First-principles data

FeBaP(100) surface (P4/nmm), 13.3 Å slab
functional: HSE06 hybrid DFT
work function Φ: 2.7 eV

Sc4C3 (I-43d), As replacing Sc, 1 in every 16 substituted
functional: r2SCAN meta-GGA
calculated largest Eg near the Fermi energy: 0.760 eV
calculated HOMO-LUMO gap: 0.760 eV

magnetite (Fe3O4), Cl replacing O, 1 in every 16 substituted
functional: r2SCAN meta-GGA
lattice parameter a: 8.547 Å
mean dopant-site bond length (CN = 4): 2.455 Å
ΔV/V (per-atom volumes): 3.452 %

Sc10Sb3As3 (P-62m), Sn substituting for As, 1 in 6
functional: HSE12s
electronic DOS in a window of about ±0.4 eV centered on the Fermi energy: 0.614 states/eV per atom

InIrGd (P31m), Pt replacing Ir (next to 6 Gd and 3 In), 1 in every 9 substituted
functional: GGA-PBEsol
lattice parameter a: 7.445 Å
lattice constant c: 3.946 Å
mean dopant-site bond length (CN = 9): 2.963 Å
ΔV/V (per-atom volumes): 0.366 %

NbZr2CN2 (I4/mmm)
functional: r2SCAN+rVV10
electronic DOS in a window of about ±0.2 eV centered on the Fermi energy: 0.292 states/eV per atom

PbCa2SrTe4 (P2/m), Bi replacing Te (next to 3 Ca, 1 Pb and 2 Sr), 1 in every 16 substituted
functional: DD-PBE0
remark: doubtful: the k-mesh, or the interpolation on it, may be too coarse
calculated largest Eg near the Fermi energy: 1.604 eV
largest atomic spin magnetic moment: 0.294 Bohr magnetons

Sc3PTe (P-1), neutral vacant Sc site (site 1 of 3), 30-atom supercell
functional: HISS
electronic DOS in a window of about ±0.4 eV centered on the Fermi energy: 0.504 states/eV per atom

MoWS2Te2 (R3m)
functional: HSE06 hybrid DFT
calculated largest Eg near the Fermi energy: 0.613 eV
calculated HOMO-LUMO gap: 0.613 eV

BaSI (C2/m)
functional: SOGGA
remark: doubtful: it includes the strain energy of another functional's geometry
formation energy per atom: -1.7 eV per atom

VMnB6 (Cm)
functional: GGA-PBEsol
electronic DOS in a window of about ±0.4 eV centered on the Fermi energy: 0.303 states/eV per atom
DOS spin polarization near EF: 1.97 %
arithmetic mean of the Voigt and Reuss shear moduli: 215.3 GPa
VRH Young's modulus: 513.3 GPa
highest zone-center phonon frequency of the computed cell: 947.7 1/cm
largest atomic spin magnetic moment: 0.721 Bohr magnetons

SnZrS4, neutral S-on-Sn antisite defect in a sheet, 36-atom supercell
functional: DFT-LDA
remark: doubtful
CBM depth below vacuum: 5.7 eV

IrWNbO9 (P3), neutral Nb self-interstitial, 36-atom supercell
functional: DFT-LDA
electronic DOS in a window of about ±0.4 eV centered on the Fermi energy: 0.357 states/eV per atom

Al2Ni (I4/mmm), Si replacing Al (10-fold site), 1 in every 20 substituted
functional: DFT-LDA
electronic DOS in a window of about ±0.4 eV centered on the Fermi energy: 0.377 states/eV per atom

LaCoSb2 (P4/nmm)
functional: WC
net magnetic moment μ: 0.2 Bohr magnetons per atom

Zn2Sr5(001) surface (C2/c), 8.1 Å slab
functional: r2SCAN meta-GGA
electronic DOS in a window of about ±0.2 eV centered on the Fermi energy: 1.032 states/eV per atom